Computed values

With DFT (PBEsol), we obtain for Cs2CaCd2S4 (C2/m) (-1.2% uniaxial strain along [100]) (remark: without LO-TO splitting) a top zone-centre optical mode of 295 1/cm. With MGGAC, we obtain for MgVO2 (C2/m) (remark: doubtful) a directional harmonic mean hole mass ⟨1/m_h*⟩⁻¹ of 3.198 m0. With DFT-LDA, we obtain for AuZr2Hf (P4/mmm) a formation energy of -0.35 eV/atom. Calculations on NiAu3In8 (Pm-3m) with rSCAN yield an average DOS within approximately ±0.4 eV of the Fermi level of 0.351 states/eV per atom. With DFT (PBEsol), we obtain for alpha-Li3Sb (remark: without LO-TO splitting) a top zone-centre optical mode of 424 1/cm. Calculations on NaZn2GaO4 (I-42m) (+2% biaxial strain in the (110) plane) with r2SCAN meta-GGA yield a calculated smallest direct gap of 2.086 eV. With HSE06 hybrid DFT, we obtain for α-PtTi (+1% biaxial strain in the (001) plane) (remark: without LO-TO splitting) a top zone-centre optical mode of 246 1/cm. With PET-OMat-S (machine-learned potential), we obtain for ordered CsCd0.5Zn0.5P (P-6m2) a volume of 31.7 Å³/atom. Calculations on Au2ReTi3 (P4/mmm) with r2SCAN+rVV10 yield a formation energy of -0.49 eV/atom. With r2SCAN meta-GGA, we obtain for ScSbO3 (C2/m) an average distance from the Sb site to its 6 nearest neighbors of 2.399 Å. Calculations on AlHf2C MAX phase with PET-OMat-S (machine-learned potential) yield a volume of 16.7 Å³/atom. With rVV10, we obtain for GaHgBr4 (P-1) a directional harmonic mean hole mass ⟨1/m_h*⟩⁻¹ of 1.078 m0, a shear modulus (VRH average) of 6.78 GPa, an E_Hill of 17.64 GPa and a ν_VRH of 0.301. With DFT-LDA, we obtain for Hf6Mn3NiIr2 (Immm) a magnetization M of 0.00 μ_B/atom. With RPA@r2SCAN, we obtain for WSi2C3 (P3m1) a formation energy of 0.12 eV/atom. With DFT (PBEsol), we obtain for PtCu2Nb (P4/mmm) an elastic constant C13 of 168.8 GPa, an elastic constant C33 of 191.7 GPa, an elastic constant C44 of 19.80 GPa, an intraband plasma frequency ω_p (isotropic average) of 5.331 eV, a Drude plasma frequency for light polarized in the basal plane of 5.829 eV and an orientationally averaged ρλ figure of merit of 6.702 10⁻¹⁶ Ω m². Calculations on KAuSe2 (P4/mbm) with PBEsol+D3(BJ) (remark: doubtful: it includes the strain energy of another functional's geometry) yield a formation energy of -0.52 eV/atom. With DFT (PBEsol), we obtain for alpha-ThSi2-type LaGe2 (I41/amd) a frequency of the lowest Γ-point optical mode (negative values denote imaginary frequencies) of 56.21 1/cm, a 300 K lattice-scattering resistivity in the basal plane of 45.89 micro-ohm cm, a phonon-limited resistivity along the c axis at room temperature of 25.47 micro-ohm cm, a λ of 0.643 and an electron mean free path (EMFP) at room temperature of 5.022 nm. In the lab, LaGe2 (phase not stated) shows a resistivity of 87 μΩ cm (298 K). With DFT (PBEsol), we obtain for GaYLa2 (P4/mmm) a compression modulus of 46 GPa. With rev-vdW-DF2, we obtain for ordered GeS0.5Se1.5 (Pm) (on the lattice of Hf2SSe3) (remark: doubtful: the gap is so narrow that the bands may be crossed or inverted) a calculated bandgap of 0.02 eV. Calculations on InAl3P3Bi (P3m1) with DFT (PBEsol) yield an elastic constant C33 of 131.3 GPa, an elastic constant C44 of 24.90 GPa, a ν_VRH of 0.313, a v_L (polycrystal) of 4.912 km/s, a v_t (polycrystal) of 2.564 km/s and an elastic-constant Debye temperature T_D of 295.6 K. With HSE06 hybrid DFT, we obtain for CoGe2 (C2/m) (remark: doubtful: it includes the strain energy of another functional's geometry) a formation energy of 0.10 eV/atom. Calculations on ordered Ga0.5Al1.5PBi (R3m) (+0.75% biaxial strain in the (0001) plane) with r2SCAN meta-GGA yield a lattice constant a of 4.209 Å, a unit cell dimension c of 41.02 Å, a density ρ of 4.990 g/cm^3, a mean nearest-neighbour distance of 2.496 Å, a minimum first-shell coordination distance d_min of Ga of 2.516 Å and a maximum distance from Ga to its first-shell neighbors of 2.735 Å. With DFT (PBEsol), we obtain for Ag3CuTi2 (P-6m2) a formation energy of 0.03 eV/atom. Calculations on Cu2V3 (I4/mmm) with r2SCAN meta-GGA yield a 300 K lattice-scattering resistivity in the basal plane of 30.78 micro-ohm cm, a phonon-limited resistivity along the c axis at room temperature of 61.48 micro-ohm cm, a λ of 0.515 and an electron mean free path (EMFP) at room temperature of 3.088 nm.